B3Al3N5P (P3m1) by GGA-PBEsol -> atomic volume 9.3 A^3/atom